Simulation summary

Q: What does r²SCAN on PBEsol geometries give for random substitution of molybdenum by tin in Mo (Im-3m) (12.0 for every 100 atomic sites of the perfect crystal)?
A: The density of states at the Fermi level is 0.55 states/(eV atom).

Q: What does RPBE on rescaled r²SCAN geometries give for an isolated [0001] nanowire with a diameter of 0.61 nm, made of Cu2Al3 (P-3m1) (modeled as a periodic Al6Cu4 cell of 10 atoms) (remark: partly reconstructed from the ideal cut)?
A: The density of states at the Fermi level (broadened, with the Fermi level inside its gap) is 0.0397 states/(eV atom).

Q: What does PBEsol on rescaled r²SCAN geometries give for a freestanding 1.45 nm (010) film of PtSi (Pnma) (8-layer slab)?
A: The density of states at the Fermi level is 0.327 states/(eV atom).

Q: What does r²SCAN on PBEsol geometries give for random substitution of silicon by antimony in TiSi2 (Fddd) (c = 11.9/100 per lattice site, or 18% relative to Si sites only)?
A: The density of states at the Fermi level is 0.21 states/(eV atom).

Task: estimate the PBEsol on rescaled r²SCAN geometries result for a freestanding 0.23 nm (0001) film of Ti (P63/mmc) (number of atomic layers N = 1).
Answer: density of states at the Fermi level 1.85 states/(eV atom)

Q: What does PBEsol on rescaled r²SCAN geometries give for an isolated [10-10] nanowire with a diameter of 0.44 nm, made of Pt2Al3 (P-3m1) (modeled as a periodic Al4Pt3 cell of 7 atoms) (remark: partly reconstructed from the ideal cut)?
A: The density of states at the Fermi level (broadened, with the Fermi level inside its gap) is 0.153 states/(eV atom).

Task: estimate the PBEsol on rescaled r²SCAN geometries result for an isolated [001] nanowire with a diameter of 0.63 nm, made of Al3Hf (I4/mmm) (D0₂₂ phase, 16 atoms per 1D unit cell, Al12Hf4) (remark: partly reconstructed from the ideal cut).
Answer: density of states at the Fermi level 0.561 states/(eV atom)

Q: What does r2SCAN meta-GGA give for a freestanding 2.27 nm (110) film of MoSi2 (I4/mmm) (10-layer slab)?
A: The density of states at the Fermi level is 0.270 states/(eV atom).

Q: What does r²SCAN on PBEsol geometries give for random substitution of rhodium by tungsten in RhAl (Pm-3m) (c = 11.8/100 per lattice site, or 24% relative to Rh sites only)?
A: The density of states at the Fermi level is 0.33 states/(eV atom).

Task: estimate the DFT (PBEsol) result for random substitution of copper by magnesium in Cu (Fm-3m) (12.0 for every 100 atomic sites of the perfect crystal).
Answer: density of states at the Fermi level 0.29 states/(eV atom)

Q: What does PBEsol + non-self-consistent spin-orbit coupling on rescaled r²SCAN geometries give for a freestanding 1.12 nm (110) film of W (Im-3m) (5 layers of atoms, upper face decorated with ordered fluorine adatoms at an areal density of 7 nm⁻²)?
A: The density of states at the Fermi level (per atom of the conductor) is 0.612 states/(eV atom).

Task: estimate the PBEsol on rescaled r²SCAN geometries result for a freestanding 2.34 nm (001) film of TaAs (I41md) (16-atomic-layer slab, asymmetrically terminated, topmost layer Ta) (remark: a lower magnetic state may have been missed; the relaxation wasn't fully converged).
Answer: density of states at the Fermi level 0.324 states/(eV atom)

Q: What does RPBE on rescaled r²SCAN geometries give for an isolated [110] nanowire with a diameter of 0.95 nm, made of Al2Sc (Fd-3m) (modeled as a periodic Al14Sc7 cell of 21 atoms)?
A: The density of states at the Fermi level is 0.809 states/(eV atom).

Task: estimate the LDA on PBEsol geometries result for Ru36W54C10 as a non-crystalline solid (melted and then quenched) (remark: a learned potential made the glass).
Answer: density of states at the Fermi level 0.71 states/(eV atom)

Q: What does r²SCAN on PBEsol geometries give for random substitution of aluminum by magnesium in Al (Fm-3m) (25.0 for every 100 atomic sites of the perfect crystal)?
A: The density of states at the Fermi level is 0.38 states/(eV atom).

Task: estimate the r2SCAN meta-GGA result for a freestanding 0.42 nm (10-11) film of Re (P63/mmc) (4 atomic planes, both surfaces ending in Re 0.35 Å above the adjacent plane as cut).
Answer: density of states at the Fermi level 0.993 states/(eV atom)